We ran DFT (PBE) on the (110) CsCl-type ScRu surface (6.7 Å thick film) and found that its electron work function is 4.21 eV.
We ran DFT (PBE) on the (010) surface of TaNbSb2 (Imm2) (7.4 Å film) and found that its electron work function is 4.50 eV.
When the (110) WAs surface (I4$_{1}$md, no. 109) (7.1 Å thick film) is calculated with DFT-LDA, the electron work function is 4.74 eV.
We ran DFT (PBE) on the (100) NiPdGe$_{2}$ surface (Pmn2$_{1}$, no. 31) (8.8 Å thick film) and found that its electron work function is 4.53 eV.